First-principles data

r2SCAN predicts that a Ba$_{Y}$ center in YWO$_{4}$ (C2/c) (1 in 4) has a mean density of states in a window of roughly ±0.4 eV centred on E$_{F}$ of 0.278 states/eV per atom.

PBEsol gives a Ce$_{Nd}$ center in NdCoSi$_{3}$ (I4mm) (1 in 5) a ΔE$_{sub}$ of 0.0 eV.

HSE06 predicts that a sheet of ordered MoS$_{0.5}$Te$_{1.5}$ (C2/m) (2 layers) has a calculated VBM–CBM gap of 1.1 eV.

PBEsol gives the (11$\bar{2}$0) surface plane of BaPd$_{2}$Ge (P6$_{3}$/mmc) (4.4 Å film) (remark: doubtful) a mean density of states in a window of roughly ±0.2 eV centred on E$_{F}$ of 0.362 states/eV per atom.

HISS predicts that a (010) film of ordered Mg$_{0.5}$Cd$_{0.5}$S (about 13 Å thick) has a conduction band minimum below the vacuum level of 3.4 eV.

HSEsol predicts that the (110) surface of Co3Pt5 (P4/mmm) (7.6 Å film) has a WF of 5.1 eV.

r2SCAN predicts that the (11$\bar{2}$0) surface plane of TaNiCu (P$\bar{6}$m2) (8.3 Å film) has a γ$_{surf}$ of 2.6 J/m2.

r2SCAN+D3(BJ) predicts that a Ta$_{Ti}$ center in ZrTiSnS$_{6}$ (P3m1) (1 in 4) (remark: doubtful) has a net μ$_{spin}$ per cell of 1 μ_B.